HSE06 hybrid DFT run on Na16PtSn4Te12 (space group I23) finished: theoretical VBM–CBM gap = 1.03 eV